Simulation summary

r²SCAN+rVV10 gives the band of the rock of CH3 bonded to C (mixed with the rock of CH2 bonded to C and N; the 4th highest in wavenumber of 7 such; 3 modes per cell) at the reacting site after the step O-H* + Hf(NEt2)4 → O-Hf(NEt2)3* + HNEt2 on α-cristobalite SiO2(101) with 4.9 single silanols per nm² (1.6 nm² cell) (remark: such values missed their lab check in r2SCAN+rVV10; the product may have lower forms) a position of the band's lowest-lying mode in the harmonic approximation of 772 cm^-1 and a highest harmonic normal-mode frequency within the band of 809 cm^-1.

r²SCAN+rVV10 predicts that the band of the bend of SiH bonded to three Si (6 modes per cell) at the reacting site after the step N-H* + HfCl4 → N-HfCl3* + HCl on Si(100)-(2×1):H,NH2 (one of each per dimer, NH2 at the same end of every dimer in a row) (simulation cell of 1.2 nm²) (remark: the product may have lower forms) has a position of the band's lowest-lying mode in the harmonic approximation of 596 cm^-1 and a highest harmonic normal-mode frequency within the band of 653 cm^-1.

r²SCAN+rVV10 predicts that the band of the rock of CH3 bonded to C (mixed with the twist of CH2 bonded to C and Zn; wag of CH2 bonded to C and Zn; the lower in wavenumber of 2 such; 2 modes per cell) at the reacting site after the step O-SiMe3* + ZnEt2 → O-ZnEt* + SiMe3Et (earlier: SiMe3(NMe2) binds at O-H and loses NMe2 as HNMe2) on hydroxyl-terminated α-Al2O3(0001) (15.3 μ-OH/nm²) (simulation cell of 1.4 nm²) (remark: such values missed their lab check in r2SCAN+rVV10; the product may have lower forms) has a position of the band's lowest-lying mode in the harmonic approximation of 937 cm^-1 and a highest harmonic normal-mode frequency within the band of 958 cm^-1.